{"formula": "tin hafnium oxide (SnHfO3)", "sg": "R3m", "xc": "revTPSS", "remark": "doubtful: it includes the strain energy of another functional's geometry", "formation energy [eV per atom]": -2.6}
{"formula": "calcium iron sulfide (CaFe2S4)", "sg": "I4/m", "xc": "DFT (PBEsol)", "magnetic moment [μB per atom]": 0.0}
{"formula": "Li2TlSbO4", "sg": "I-42m", "case": "on the lattice of Li2TlAsO4", "xc": "DFT (r2SCAN)", "theoretical smallest direct gap [eV]": 2.220}
{"formula": "TiZr2S3H3Cl3", "sg": "Cm", "xc": "r²SCAN+D3(BJ)", "electron effective mass [electron masses]": 1.67}